Within TPSS, a substitutional Ni atom in body-centered cubic Au (Ni doping level: 6.25%) is found to have a DOS near E$_F$ (about ±0.4 eV) of 0.416 states/eV per atom. Within r2SCAN meta-GGA, a neutral Ca vacancy in CaRh2GeP in I4mm (25-atom cell) is found to have a DOS near E$_F$ (about ±0.4 eV) of 0.424 states/eV per atom. tetragonal Ag$_5$Au$_2$Cu in #139 was studied in HSE06 hybrid DFT, where its DOS near E$_F$ (about ±0.4 eV) equals 0.240 states/eV per atom and its ΔH$_{mix}$ relative to AuCu$_3$ (Pm-3m) and AuAg$_3$ (Pm-3m) equals 30.68 meV/atom. Pd2AuBi in Fm-3m was studied in HSE06 hybrid DFT, where its DOS near E$_F$ (about ±0.4 eV) equals 0.288 states/eV per atom. A neutral Ga monovacancy (next to 6 Ga, 3 Nb and 3 Zr) in trigonal C$_2$Ga$_2$NbZr$_3$ in #156 (cell size N$_{atoms}$ = 32) was studied in OFR2, where its DOS near E$_F$ (about ±0.4 eV) equals 0.458 states/eV per atom. Substitutional Ru on the Fe site in cubic Fe$_4$MnSc in #216 (on 1 of 16 sublattice sites) was studied in r2SCAN meta-GGA, where its DOS near E$_F$ (about ±0.4 eV) equals 1.014 states/eV per atom, its spin polarization around the Fermi energy equals -42.83 %, its net spin magnetisation per cell equals 48.46 Bohr magnetons and its largest on-site spin moment equals 3.834 Bohr magnetons. Within r2SCAN meta-GGA, trigonal Hf$_2$N$_3$V in #164 (remark: doubtful) is found to have a DOS near E$_F$ (about ±0.4 eV) of 0.522 states/eV per atom. Within GGA-PBEsol, substitutional In on the Ga site in tetragonal GaMgPt$_5$ in #123 (on 1 of 4 sublattice sites) is found to have a DOS near E$_F$ (about ±0.4 eV) of 0.765 states/eV per atom. Within GGA-PBEsol, hexagonal NiSn in #194 is found to have a DOS near E$_F$ (about ±0.4 eV) of 0.473 states/eV per atom. Within r2SCAN meta-GGA, S substituting for P (site 1 of 2) in Sc4P3Te in P63/mmc (1 in 18) is found to have a DOS near E$_F$ (about ±0.4 eV) of 0.299 states/eV per atom. A neutral N monovacancy in monoclinic MoN$_3$W$_2$ in #5 (cell size N$_{atoms}$ = 36) was studied in r2SCAN meta-GGA, where its DOS near E$_F$ (about ±0.4 eV) equals 0.476 states/eV per atom. A neutral Ta vacancy (site 1 of 3) in Ta6NbWC8 in Immm (32-atom cell) was studied in DFT-LDA, where its DOS near E$_F$ (about ±0.4 eV) equals 0.309 states/eV per atom. rhombohedral Au$_4$LaMgZn$_2$ in #166 was studied in GGA-PBEsol, where its DOS near E$_F$ (about ±0.4 eV) equals 0.417 states/eV per atom. A neutral In vacancy (5-fold site) in Ba4SrIn6 in P-6m2 (33-atom cell) was studied in r2SCAN meta-GGA, where its DOS near E$_F$ (about ±0.4 eV) equals 0.582 states/eV per atom. triclinic ordered Sn$_{0.2}$Ge$_{0.6}$Si$_{0.2}$ in #1 was studied in HSE06 hybrid DFT, where its DOS near E$_F$ (about ±0.4 eV) equals 0.025 states/eV per atom. A neutral Ru-on-Sc antisite defect in tetragonal PtRuScSn in #119 (cell size N$_{atoms}$ = 32) was studied in MS1, where its DOS near E$_F$ (about ±0.4 eV) equals 0.344 states/eV per atom.